First-principles data

| formula | space group | case | theory | remark | E_f [eV/atom] | measured |
|---|---|---|---|---|---|---|
| InGa₇Se₈ | P3m1 | - | r2SCAN+D3(BJ) | doubtful: it includes the strain energy of another functional's geometry | -0.67 | - |
| Ga₂TeSe | P3m1 | - | PET-MAD-S 1.6+D3(BJ) (machine-learned potential) | - | -0.54 | - |
| NbMo7 | Im-3m | - | MACE-MPA-0 (machine-learned potential) | - | -0.05 | - |
| CrSBr | Pmmn | - | PET-OMat-S (machine-learned potential) | doubtful: it includes the strain energy of another functional's geometry | -0.83 | - |
| ZnSiO₃ | C2/m | - | PBE | - | -2.06 | ZnSiO3 (phase not stated): formation enthalpy -1260 kJ/mol (298 K) |
| CdPbSeTe | P3m1 | - | PBEsol | - | -0.32 | - |
| NiMo | P2/m | - | PBEsol | - | 0.05 | - |
| IrCo₂PdSi₄ | Pm | - | MACE-MPA-0 (machine-learned potential) | - | -0.57 | - |
| TiMo₃S₄Se₄ | Pmm2 | - | r2SCAN+rVV10 | - | -0.94 | - |
| Cd₂Zn₃SeTe₄ | R3m | - | PBEsol | - | -0.42 | - |
| SiGeO₄ | Cmmm | - | PBE | doubtful: it includes the strain energy of another functional's geometry | -2.03 | - |
| 3R-MoSSe | R3m | - | LDA | doubtful: it includes the strain energy of another functional's geometry | -0.90 | - |
| Cu2NiAg | R3m | - | PBE | doubtful: it includes the strain energy of another functional's geometry | 0.16 | - |
| NbCoAl₂ | I4̄m2 | - | MACE-MPA-0 (machine-learned potential) | - | -0.24 | - |
| Na₂HgGeO₄ | Pmm2 | - | PBEsol | - | -1.20 | - |
| CuV₂N₂O₁₀ | P2₁/c | - | PBE+U | - | -1.34 | - |
| AuGaCl₄ | C2/m | - | PBE+D3(BJ) | - | -0.69 | - |
| TiNb₃Co₈ | P4̄m2 | - | PBE | doubtful: it includes the strain energy of another functional's geometry | -0.12 | - |
| InAlAsSb | Ima2 | Ima2 order | PBEsol | - | -0.17 | - |
| AgSrLaTeO₆ | F4̄3m | - | PBE+D3 | doubtful: it includes the strain energy of another functional's geometry | -1.77 | - |
| SnGeTi₄O₁₂ | C2 | - | PBEsol | - | -2.50 | - |
| AlGa2PAs2 | Imm2 | - | MS2 | doubtful: it includes the strain energy of another functional's geometry | -0.46 | - |
| wurtzite HgSe | - | - | PBE+D4 | doubtful: it includes the strain energy of another functional's geometry | -0.14 | HgSe (α, F-43m): formation enthalpy -58 kJ/mol (298 K, average of high-temperature measurements, third law vapour pressure) |
| Ca5Ni2Sb | I4/mcm | - | PBE | - | -0.40 | - |